Computed values

rev-vdW-DF2 run on adsorbed H atom on I-precovered Mo(321), I precoverage 5.4 × 10¹⁴ cm⁻², supercell area of 1.11 nm² finished: net Bader charge of the adsorbate = -0.43 e, adsorption-induced work function shift Δφ = 0.00 eV, highest harmonic vibrational frequency of the adsorbate = 1231 cm^-1
rev-vdW-DF2 run on Al(CH3CH(CH2)CH3)3I adsorbed on Al-terminated D023-ZrAl3(110) (remark: an adsorbate has partly split) finished: net Bader charge of the adsorbate = -0.87 e, adsorption-induced work function change at a coverage of one adsorbate per 2.45 nm² = 0.02 eV, highest harmonic vibrational frequency of the adsorbate = 3008 cm^-1
rev-vdW-DF2 run on CH3CHOH(ads) on PF3-precovered Rh(111) with a PF3 areal density of 3.0 × 10^14 cm⁻², supercell area of 1.01 nm² finished: net Bader charge of the adsorbate = 0.01 e, adsorption-induced work function shift Δφ = -0.44 eV, highest harmonic vibrational frequency of the adsorbate = 3518 cm^-1
rev-vdW-DF2 run on SiH3SiH2SiH2 on Ni/Si-terminated NiSi(111) in the presence of preadsorbed CH2CHCH2 (1.7 × 10¹⁴ cm⁻²), supercell area of 1.16 nm² finished: net Bader charge of the adsorbate = -0.08 e, adsorption-induced work function shift Δφ = 0.18 eV, highest harmonic vibrational frequency of the adsorbate = 2143 cm^-1
rev-vdW-DF2 run on Ti(CH3CH(CH3)O)4 adsorbed on Si-terminated C54-TiSi2(111) precovered with 7.7 Cl per nm², supercell area of 1.82 nm² (remark: the surface itself rearranges; an adsorbed state may be short-lived; may include a further rebuilding of the surface) finished: net Bader charge of the adsorbate = 0.01 e, adsorption-induced work function shift Δφ = 0.14 eV, highest harmonic vibrational frequency of the adsorbate = 3023 cm^-1
rev-vdW-DF2 run on BH3 adsorbed on Ir(111) precovered with 1.9 hfac per nm², 1.61 nm² cell, hfac: hexafluoroacetylacetonate finished: net Bader charge of the adsorbate = 0.10 e, adsorption-induced work function shift Δφ = -0.09 eV, highest harmonic vibrational frequency of the adsorbate = 1812 cm^-1
rev-vdW-DF2 run on C2H5 adsorbed on Ru(0001) precovered with 4.9 I per nm², 1.02 nm² cell finished: net Bader charge of the adsorbate = -0.26 e, adsorption-induced work function shift Δφ = 0.00 eV, highest harmonic vibrational frequency of the adsorbate = 3020 cm^-1
rev-vdW-DF2 run on Al(iPr-amd)I adsorbed on Al/Cu-terminated θ-CuAl2(101), iPr-amd: N,N'-diisopropylacetamidinate finished: net Bader charge of the adsorbate = 0.27 e, adsorption-induced work function change at a coverage of one adsorbate per 1.88 nm² = -0.72 eV, highest harmonic vibrational frequency of the adsorbate = 3060 cm^-1
rev-vdW-DF2 run on SiH3CH3 on the Si-terminated tetragonal MoSi2(112) surface at an initial I coverage of 5.6 atoms/nm², supercell area of 1.24 nm² (remark: the surface itself rearranges; the search may have missed a lower arrangement of the layer) finished: net Bader charge of the adsorbate = -0.03 e, adsorption-induced work function shift Δφ = -0.03 eV, highest harmonic vibrational frequency of the adsorbate = 3021 cm^-1
r2SCAN+rVV10 run on Hf(NEtMe)4 adsorbed on fluorinated bixbyite In2O3(111), with 3.4 bridging F per nm², coverage 0.56 per nm², intact (remark: a bond of the surface opens) finished: net Bader charge of the adsorbate = 0.32 e, vacuum level shift upon adsorption = -1.15 eV
r2SCAN+rVV10 run on EtSH/ZrN(100) (clean surface), non-dissociative adsorption, θ = 0.73 nm⁻² finished: net Bader charge of the adsorbate = -0.10 e, ΔWF on adsorption = -0.18 eV